Computed values

## MgAlNOF6 [#46]
the Bethe-Salpeter equation for an X-ray absorption spectrum (on r²SCAN's bands) results
BSE-calculated cross-section σ at the first peak of the oxygen K-edge NEXAFS spectrum: 6.47 Mb

## IrV3O9 [#15]
the Bethe-Salpeter equation for an X-ray absorption spectrum (on r²SCAN's bands) results
remark: at one of O's 5 sites
BSE-calculated cross-section σ at the first peak of the oxygen K-edge NEXAFS spectrum: 2.14 Mb

## K3(O2)I [#123]
the Bethe-Salpeter equation for an X-ray absorption spectrum (on r²SCAN's bands) results
BSE-calculated cross-section σ at the first peak of the oxygen K-edge NEXAFS spectrum: 5.42 Mb

## SrCa(O2)2 [#12]
the Bethe-Salpeter equation for an X-ray absorption spectrum (on r²SCAN's bands) results
BSE-calculated cross-section σ at the first peak of the oxygen K-edge NEXAFS spectrum: 5.25 Mb

## C2O2F6 [#5]
the Bethe-Salpeter equation for an X-ray absorption spectrum (on r²SCAN's bands) results
BSE-calculated cross-section σ at the first peak of the oxygen K-edge NEXAFS spectrum: 6.06 Mb

## CaP3NOF18 [#143]
the Bethe-Salpeter equation for an X-ray absorption spectrum (on r²SCAN's bands) results
BSE-calculated cross-section σ at the first peak of the oxygen K-edge NEXAFS spectrum: 9.98 Mb

## BiNOF6 [#2]
the Bethe-Salpeter equation for an X-ray absorption spectrum (on r²SCAN's bands) results
BSE-calculated cross-section σ at the first peak of the oxygen K-edge NEXAFS spectrum: 9.80 Mb

## RuO4 [#218]
the Bethe-Salpeter equation for an X-ray absorption spectrum (on r²SCAN's bands) results
remark: at one of O's 2 sites
BSE-calculated cross-section σ at the first peak of the oxygen K-edge NEXAFS spectrum: 3.95 Mb